Simulation summary

Formula; Space group; System; Theory; Remark; Result
Mg3La4Ag; P4/mmm; neutral N interstitial, 32-atom cell; HISS; -; electronic density of states near the Fermi level (within about 0.4 eV) 0.728 states/eV per atom
hexagonal LaFe₃Ge₂; P6₃/mmc; neutral O in an interstitial position (Oᵢ), 36-atom host supercell; HSE12; doubtful: the cell's symmetry or starting geometry may have kept it from a lower structure; electronic density of states near the Fermi level (within about 0.4 eV) 0.331 states/eV per atom
orthorhombic Co₂HfCSi; Cmcm; neutral O in an interstitial position (Oᵢ), 30-atom host supercell; HSE12s; -; electronic density of states near the Fermi level (within about 0.4 eV) 0.433 states/eV per atom
tetragonal WRu₃Si₂; P4/mmm; Ge incorporated on the Si sublattice (Ge_Si), Ge doping level: 12.5%; r2SCAN+SOC; -; electronic density of states near the Fermi level (within about 0.4 eV) 0.405 states/eV per atom
tetragonal Mg₂NbRh₄In; P4/mmm; Al incorporated on the In sublattice (Al_In), substitution level 1/4; PBEsol; -; electronic density of states near the Fermi level (within about 0.4 eV) 0.334 states/eV per atom
tetragonal LaIrGe₂Si; I4mm; neutral Ir-on-La antisite defect (Ir_La), 25-atom host supercell; r2SCAN+D3(BJ); -; electronic density of states near the Fermi level (within about 0.4 eV) 0.306 states/eV per atom
tetragonal La₂Pt₂Au; P4/mbm; neutral H in an interstitial position (Hᵢ), 30-atom host supercell; v2-sregTM; -; electronic density of states near the Fermi level (within about 0.4 eV) 0.517 states/eV per atom
triclinic La₆GeP₂Te₃; P-1; neutral Ge-on-P antisite defect (Ge_P), 36-atom host supercell; PBEsol; -; electronic density of states near the Fermi level (within about 0.4 eV) 0.363 states/eV per atom
cubic WCr₄Al; F-43m; Mn incorporated on the Cr sublattice (Mn_Cr), substitution level 1/16; SCAN; -; electronic density of states near the Fermi level (within about 0.4 eV) 0.668 states/eV per atom
tetragonal Pt₂Ni₂GeSi; P4mm; -; TM; -; electronic density of states near the Fermi level (within about 0.4 eV) 0.201 states/eV per atom
orthorhombic SrCu₂O₃; Cmmm; F incorporated on the O sublattice (F_O) (3-fold site), F doping level: 5.56%; vdW-DF-cx; -; electronic density of states near the Fermi level (within about 0.4 eV) 0.321 states/eV per atom
NbSn2S6; R-3; neutral Sn-on-Nb antisite, 36-atom cell; HSE06+D3(BJ); -; electronic density of states near the Fermi level (within about 0.4 eV) 0.201 states/eV per atom
trigonal Ti₄CSb₂P; P-3m1; neutral O in an interstitial position (Oᵢ), 32-atom host supercell; PBEsol; -; electronic density of states near the Fermi level (within about 0.4 eV) 0.566 states/eV per atom
YWO4; C2/c; neutral H interstitial, 24-atom cell; HISS; -; electronic density of states near the Fermi level (within about 0.4 eV) 0.175 states/eV per atom
tetragonal Sr₂Rh₄Sn₃Bi; P-4m2; neutral Sn vacancy (V_Sn) (4-fold site), 30-atom host supercell; PBEsol; -; electronic density of states near the Fermi level (within about 0.4 eV) 0.609 states/eV per atom
ScMnRuSi2; I-4m2; neutral Si-on-Sc antisite, 25-atom cell; PBEsol; -; "electronic density of states near the Fermi level (within about 0.4 eV) 0.619 states/eV per atom; degree of spin polarisation around EF -16.87 %; net μ_spin per cell 12.34 μB; maximum spin magnetic moment on a single atom 2.416 μB"